{"formula": "amorphous Si₃N₄ with surface densities of 4.3 NH₂ and 4.3 NH per nm²", "case": "reaction N-H* + HfCp(OMe)3 → N-Hf(OMe)3* + CpH (HfCp(OMe)3 = (cyclopentadienyl)trimethoxohafnium), 1.16 nm² supercell", "xc": "r2SCAN+rVV10", "remark": "its edge-sharing tetrahedra may be unusually reactive; one patch of a glass that a learned potential made; the slab has a lower form", "length of the new Hf-N bond in the product [Å]": 2.06}
{"formula": "hafnon (HfSiO₄)", "case": "vacancy–H complex (V_{O}–Hᵢ), charge 0, spin 1/2, about Cs symmetry, nucleus: Hf with 7 O at 2.10 to 2.31 Å and 1 H at 2.33 Å, 3.66 Å from the atom with the most spin", "xc": "HSE06 hybrid DFT", "remark": "hardly checked against measurements for such a metal; this charge is never the stable one; the orbital term is left out, and may be large; the isotropic part lacks core polarization", "isotropic ¹⁷⁷Hf hyperfine coupling a [MHz]": 80.7, "axial ¹⁷⁷Hf hyperfine coupling b (A∥ = a + 2b) [MHz]": 8.90}
{"formula": "cubic CoSi₂", "sg": "Fm3̄m, #225", "case": "C1 (fluorite) structure, balanced biaxial tensile strain in (110), out-of-plane lattice spacing relaxed", "xc": "r2SCAN meta-GGA", "remark": "not checked against measurements; approximate; only a few wavevectors were tested", "true stress at the first instability (by a soft phonon) [GPa]": 9.64, "engineering biaxial strain at the first instability [%]": 4.2}
{"formula": "wurtzite GaN", "sg": "P63mc", "case": "P on N's site next to a vacancy of N, charge 0, spin 1/2, about Cs symmetry, nucleus: Ga with 3 N at 1.96 to 1.97 Å and 1 Ga at 2.65 Å, 3.2 Å from the atom with the most spin", "xc": "r2SCAN on HSE06 geometries", "quadrupole coupling eQVzz/h of ⁶⁹Ga [MHz]": 20.7, "net spin on the atom (in its Voronoi cell) [electrons]": 0.103}
{"formula": "Os", "sg": "P63/mmc", "case": "free-standing 1.5 nm diameter [0001] nanowire, 54 atoms per repeat, 300 K, current along the wire, by projection on atomic spheres", "xc": "r2SCAN meta-GGA", "remark": "magnetic here, unlike the bulk, perhaps spuriously; functionals differ widely on its moments; the k-mesh may miscount a channel", "share of the ballistic conductance (on the undercoordinated atoms) [%]": 59.0}
{"formula": "oxidation of the Si–Ge bond in Si(GeH₃)(OH)₂-GeH₃ (a cluster model of SiGe) by aqueous H₂O₂ in the presence of H₃O⁺", "case": "stepwise oxidation by 1 molar preassociated etchant with 3 added explicit waters", "xc": "LC-ωPBE-D3(BJ)/SMD//B3LYP-D4", "remark": "this method missed its lab check; ωB97M-V's barriers for Ge and SiGe are far above those from measured etch rates", "Gibbs energy barrier at 25 °C (largest rise from the reactants or any minimum reached first) [kJ/mol]": 94.3, "log10 of the Eyring rate per bond in s⁻¹ (25 °C, 1 mol/L of preassociated etchant)": -3.7}
{"formula": "amorphous InGaZnO4 (cooled at 270 K/ps)", "case": "In atom (bonded to 5 O; to 6 O without the defect; 2.37 Å from the defect) at an O vacancy (charge +2; the missing O was bonded to 1 In, 1 Ga and 2 Zn; nearest metals In at 2.4 Å, Zn at 2.4 Å, Ga at 2.6 Å, Zn at 3.0 Å and Zn at 3.2 Å)", "xc": "LAK on r2SCAN geometries", "remark": "such values missed their lab check, which had only other elements; a learned potential made the glass", "quadrupole coupling C_Q of ¹¹⁵In [MHz]": 319}
{"formula": "bare Cu(100)", "case": "ordered monolayer of the thiol C6H6S (R-SH → RS* + ½ H2, R = phenyl), 5.26 molecules per nm², 2 per cell", "xc": "optB88-vdW on rev-vdW-DF2 geometries", "remark": "not checked against measurements; without the metal adatoms that real thiolates bind", "reaction energy per molecule (from the uncoated surface and the gas, negative if favourable) [eV]": -1.77}
{"formula": "amorphous In-Ga oxide (In:Ga = 1:1)", "case": "O atom (bonded to 3 In and 1 Ga at 1.89 to 2.55 Å), defect-free, quenched sample 4", "xc": "r2SCAN meta-GGA", "remark": "such values missed their lab check; a learned potential made the glass", "quadrupole coupling C_Q of ¹⁷O [MHz]": 3.15, "field-gradient asymmetry η": 0.58}
{"formula": "one W atom filling a single Si vacancy in the top atomic layer of the Si-terminated (101̄2) facet of TaSi₂", "xc": "r2SCAN+rVV10 on rescaled rev-vdW-DF2 geometries", "remark": "the same calculation in rev-vdW-DF2 missed its lab check on pure metals", "substitution energy (W taken from solid W, Si returned to solid Si) [eV]": 3.27, "segregation energy (from the like site 4.2 Å deep, negative if this site is favored) [eV]": 0.80}
{"formula": "Al-terminated Al₃Ta(110) with an adlayer of CN", "case": "surface cell area 1.4 nm²", "xc": "r2SCAN+rVV10//rev-vdW-DF2", "remark": "not checked against measurements", "mean formation energy per adsorbate (0.7 per nm², against CH4(g), NH3(g) and H2(g)) [eV]": 2.57}
{"formula": "Si₄O₅N₂ in non-crystalline form", "case": "reaction Si-O + HF → Si-F + H-O of one molecule with one Si-O bond, site selected as typical, Si–O distance 1.59 Å, first shell of 4 O for the attacked Si and 2 Si for the leaving O, Si–O–Si = 128°", "xc": "PBE0-D3(BJ) on r2SCAN+rVV10 geometries", "remark": "barely checked against measurements; a learned potential made the glass; probably about 0.2 eV too low, to judge by coupled cluster on molecules; the attacked bond doesn't fully break; a higher saddle may lie on the way", "transition-state energy (relative to the free gas and the empty glass) [eV]": 1.28, "activation barrier (from the molecule's lowest state beside the bond) [eV]": 1.58}
{"formula": "a-GaZnO (Ga:Zn = 1:2)", "case": "Zn atom (neighbours O at 1.95, 1.96, 2.02 and 2.10 Å; H at 1.86 Å; nearest metal Zn at 2.88 Å; 1.86 Å from the defect) at interstitial H (charge 0; as H on metal; nearest metals Zn at 1.9 Å, Zn at 1.9 Å, Zn at 2.8 Å, Ga at 2.9 Å and Ga at 3.4 Å)", "xc": "HSE06 on r2SCAN geometries", "remark": "a learned potential made the glass; the structure isn't a minimum in HSE06; the isotropic part lacks core polarization; this form is never the stable one in HSE06", "isotropic ⁶⁷Zn hyperfine coupling [MHz]": -36.1, "principal ⁶⁷Zn hyperfine value (smallest in size) [MHz]": -22.7, "principal ⁶⁷Zn hyperfine value (middle in size) [MHz]": -39.4, "principal ⁶⁷Zn hyperfine value (largest in size) [MHz]": -46.3}
{"formula": "TiN(001)/m-HfO₂(010)/TiN(001) stack with 3.7 extra O atoms per nm²", "case": "O atom (bonded to 4 Hf at 2.15 to 2.40 Å; 4.3 Å into the monoclinic HfO2(010) from the electrode's outer plane) in a stack", "xc": "PBEsol ΔSCF on r2SCAN geometries", "remark": "atoms' shifts narrowly missed their lab check; one small model of the interface; the shift's zero is unsure by a few tenths of an eV", "core-level O 1s binding-energy shift (relative to the mean line 3 to 5.5 Å from the metal in the monoclinic HfO2(010)) [eV]": 0.24, "initial-state part of the O 1s shift (relative to the mean line 3 to 5.5 Å from the metal in the monoclinic HfO2(010)) [eV]": 0.31, "final-state (screening) part of the O 1s shift (relative to the mean line 3 to 5.5 Å from the metal in the monoclinic HfO2(010)) [eV]": -0.07}
{"formula": "Ge DB backed by three Ge atoms near the Ge(001)/GeO₂ interface", "case": "1.5 Å deep in Ge, measured from interface 2", "xc": "HSE06 hybrid DFT", "remark": "one site in one model; this method failed its lab check on Si and SiC", "vertical level above valence band of Ge (charge 0 to -1) [eV]": 0.51, "relaxation energy after the vertical transition (charge 0 to -1) [eV]": 0.49, "mass-weighted displacement ΔQ between the charge states (0/-1) [amu^½ Å]": 5.4}
{"formula": "amorphous In-Ga-Zn oxide (In:Ga:Zn = 1:1:2)", "case": "O atom (bonded to 1 Ga and 3 Zn; 2.60 Å from the defect) at interstitial H (charge +1; as a hydroxyl; nearest metals Ga at 2.3 Å, Zn at 2.4 Å, Zn at 2.5 Å, Zn at 2.6 Å and In at 3.1 Å)", "xc": "HSE06 on r2SCAN geometries", "remark": "such values missed their lab check; a learned potential made the glass", "quadrupole coupling C_Q of ¹⁷O [MHz]": -1.07}